Computed values

At the DFT-r2SCAN level, a slab model of the (100) surface of HfNbAg (about 8 Å thick, with Cu for the outermost Ag) shows a work function of 3.7 eV. At the r²SCAN+SOC level, L12 YbIn₃ shows a formation energy per atom of -0.5 eV/atom. At the DFT (LDA) level, HfZrTi₂Te₈ [C2/m] (remark: doubtful: it includes the strain energy of another functional's geometry) shows a formation energy per atom of -0.8 eV/atom. At the DFT-r2SCAN level, Pb4Mg2Ge2SeS7 [Fmm2] (remark: doubtful) shows a harmonic mean of the directional hole effective masses of 0.212 mₑ. At the DFT-r2SCAN level, the (110) RbBaHgBi surface [F-43m] (5.9 Å film) shows an ionisation energy of 2.9 eV. According to HSE06+D3(BJ), an arsenic atom occupying a selenium lattice site (As_{Se}) (site 3 of 5) in Hf₂Pt₂Se₅Te₃ [Pm] (1 in 10) (remark: doubtful: it includes the strain energy of another functional's geometry) has a ΔE_sub of 1.5 eV. At the DFT-PBEsol level, Co substituting for Ga in wurtzite GaP [P63mc] (1 in 18) (remark: doubtful: it includes the strain energy of another functional's geometry) shows a ΔE_sub of 1.7 eV. At the DFT-HSE06 level, a neutral Pt vacancy (12-fold site) in Sc2Pt3CuSi4 [P-4m2] (40-atom cell, from the pure elements) (remark: doubtful: it includes the strain energy of another functional's geometry) shows an E_f of 3.0 eV. At the DFT-PBEsol level, FeCu₈ [I4/mmm] (remark: not the ground state) shows a formation energy per atom of 0.1 eV/atom. According to DFT-r2SCAN, URuGa₅ [P4/mmm] (remark: not the ground state) has a DOS within ~0.4 eV of EF of 0.628 states/eV per atom, a spin polarisation of the electronic states near the Fermi level of 30.14 % and a maximum local spin moment of 2.037 μ_B. According to DFT-HSE06, neutral manganese on the iodine site (Mn_{I}) in Mn₂GeI₆ [P-31m] (27-atom cell, from the pure elements) (remark: not the ground state; doubtful: it includes the strain energy of another functional's geometry) has an E_f of 2.9 eV. At the SCAN0 level, neutral magnesium on the vanadium site (Mg_{V}) in Mg₂VO₃ [C2/m] (48-atom cell) (remark: doubtful: the run may have ended in a false, metastable or unconverged electronic or spin state) shows a computed widest band gap in the vicinity of the Fermi level of 4.269 eV, a computed energy gap between occupied and unoccupied states of 4.269 eV and a total spin magnetic moment of the cell of 1 μ_B.